Computed values

Within r²SCAN+rVV10, P4/mmm NbIr(100) on I-42d ZnSiAs2(110) (remark: this method failed a lab check: work of separation) is found to have a work of separation of 3.17 J/m².

Within r²SCAN+rVV10, the orthorhombic Gd3NbO7(111)/orthorhombic SiS2(110) interface is found to have a work of separation of 0.67 J/m², a shortest distance across of 1.63 Å and an interface dipole of -1.10 eV.

Within r²SCAN+rVV10, R-3 MgTiO3(0001) on P63/mmc WSe2(0001) is found to have a work of separation of 0.42 J/m², a shortest distance across of 2.95 Å and an interface dipole of 0.24 eV.

Within r²SCAN+rVV10, the cubic TaIr3(100)/tetragonal Mo3B2(100) interface is found to have a work of separation of 5.51 J/m², a shortest distance across of 2.17 Å and a contact potential of 0.61 eV.